Within r2SCAN, tetragonal Hf₂MgCaP₄ (No. 123) is found to have a density of states within about 0.4 eV of the Fermi level of 0.233 states/eV per atom. B1 HfN was studied in r2SCAN, where its density of states within about 0.4 eV of the Fermi level equals 0.287 states/eV per atom. Sb substituting for Sn in Au5Sn (R32) (1 in 4) was studied in PBEsol (remark: doubtful), where its density of states within about 0.4 eV of the Fermi level equals 0.255 states/eV per atom. cubic NiCo₃Si₈ (No. 221) was studied in LDA (remark: doubtful), where its density of states within about 0.4 eV of the Fermi level equals 0.303 states/eV per atom. Within PBE, rhombohedral ordered Hf₀.₂Ti₀.₈N (No. 166) is found to have a density of states within about 0.4 eV of the Fermi level of 0.404 states/eV per atom. Within LDA, a neutral Co vacancy in CoAl3 (P4/mmm) (32-atom cell) is found to have a density of states within about 0.4 eV of the Fermi level of 0.498 states/eV per atom. Cu was studied in WC, where its density of states within about 0.4 eV of the Fermi level equals 0.339 states/eV per atom. A neutral missing Th atom (V_Th) in tetragonal ThSbTe (No. 129) (cell size N_atoms = 24) was studied in PBEsol, where its density of states within about 0.4 eV of the Fermi level equals 0.295 states/eV per atom. A neutral missing O atom (V_O) (4-fold site) in orthorhombic IrSrO₃ (No. 63) (cell size N_atoms = 30) was studied in r2SCAN+rVV10, where its density of states within about 0.4 eV of the Fermi level equals 0.489 states/eV per atom. Co-site Pd (Pd_Co) (next to 4 Si and 4 V) in trigonal V₂Co₃Si₄ (No. 164) (16.7% Pd doping) was studied in PBEsol, where its density of states within about 0.4 eV of the Fermi level equals 0.603 states/eV per atom. W substituting for Nb (next to 3 C and 3 N) in Nb3CN2 (P-6m2) (1 in 12) was studied in PBE, where its density of states within about 0.4 eV of the Fermi level equals 0.340 states/eV per atom. monoclinic NbTaCN (No. 8) was studied in PBE, where its density of states within about 0.4 eV of the Fermi level equals 0.515 states/eV per atom and its energy of mixing from TaNbN2 and TaNbC2 in the Pmm2 structure equals -31.52 meV/atom. Within PBE, trigonal NbSiC₂ (No. 156) is found to have a density of states within about 0.4 eV of the Fermi level of 0.292 states/eV per atom. Mo2CB (R-3m) was studied in LDA, where its density of states within about 0.4 eV of the Fermi level equals 0.407 states/eV per atom. Within PBEsol, Ti2HfCN2 (I4mm) is found to have a density of states within about 0.4 eV of the Fermi level of 0.308 states/eV per atom. Within LDA, ZrMoN2 (P3m1) (under -0.5% of biaxial strain in the (0001) plane (on the ordered crystal's own axes)) is found to have a density of states within about 0.4 eV of the Fermi level of 0.494 states/eV per atom. cubic AuCo₃ (No. 221) was studied in PBEsol, where its density of states within about 0.4 eV of the Fermi level equals 1.115 states/eV per atom, its spin polarisation near the Fermi level equals -74.80 %, its shear modulus (Hill average) equals 104.4 GPa, its Young's modulus (Hill average) equals 268.6 GPa, its highest zone-centre vibration of the computed cell equals 236.5 cm⁻¹ and its largest spin moment on one atom equals 1.717 μB. A sheet of Ta2TeS3 was studied in LDA (remark: doubtful), where its density of states within about 0.4 eV of the Fermi level equals 0.624 states/eV per atom. Within PBE, SrLi (Pm-3m) is found to have a density of states within about 0.4 eV of the Fermi level of 0.856 states/eV per atom, a Drude plasma energy (mean over directions) of 4.944 eV and a resistivity times mean free path, ρλ (mean over directions) of 12.38 10⁻¹⁶ Ω m². W-site Zr (Zr_W) in orthorhombic RuWP₂ (No. 31) (12.5% Zr doping) was studied in PBE, where its density of states within about 0.4 eV of the Fermi level equals 0.623 states/eV per atom. tetragonal Cu₂S (No. 141) (at a (001) biaxial strain of +0.75%) was studied in PBEsol, where its density of states within about 0.4 eV of the Fermi level equals 0.089 states/eV per atom. Within rev-vdW-DF2, S-site N (N_S) (next to 3 Ta) in hexagonal MoTaS₄ (No. 187) (1/16 substitution) is found to have a density of states within about 0.4 eV of the Fermi level of 0.334 states/eV per atom. cubic BiCsO₃ (No. 221) was studied in revPBE, where its density of states within about 0.4 eV of the Fermi level equals 0.617 states/eV per atom. Within rev-vdW-DF2, Al-site Nb (Nb_Al) in B2 RuAl (No. 221) (12.5% Nb doping) (remark: doubtful) is found to have a density of states within about 0.4 eV of the Fermi level of 0.628 states/eV per atom. Within PBE, a neutral N interstitial in hcp Hf (P63/mmc) (36-atom cell) is found to have a density of states within about 0.4 eV of the Fermi level of 0.816 states/eV per atom. Within PBE, GaAl7As8 (C2/m) is found to have a density of states within about 0.4 eV of the Fermi level of 0.254 states/eV per atom. orthorhombic Nb₂TaN₃ (No. 38) was studied in PBEsol, where its density of states within about 0.4 eV of the Fermi level equals 0.107 states/eV per atom. Within WC, Sn substituting for Ni in pyrite-type NiS2 (Pa-3) (25% Sn) is found to have a density of states within about 0.4 eV of the Fermi level of 0.682 states/eV per atom. monoclinic Al₈C₃Ge₃ (No. 8) was studied in PBE, where its density of states within about 0.4 eV of the Fermi level equals 0.178 states/eV per atom. Cu-site Ag (Ag_Cu) (site 1 of 5) in hexagonal Cu₉Ni (No. 187) (11.1% Ag doping) was studied in PBEsol, where its density of states within about 0.4 eV of the Fermi level equals 0.464 states/eV per atom, its net spin moment of the cell equals 0.085 μB and its largest spin moment on one atom equals 0.097 μB. Within LDA, orthorhombic NbZrB₄ (No. 71) is found to have a density of states within about 0.4 eV of the Fermi level of 0.244 states/eV per atom. Within PBE, a neutral Re vacancy in VReB4 (P-6m2) (24-atom cell) is found to have a density of states within about 0.4 eV of the Fermi level of 0.458 states/eV per atom.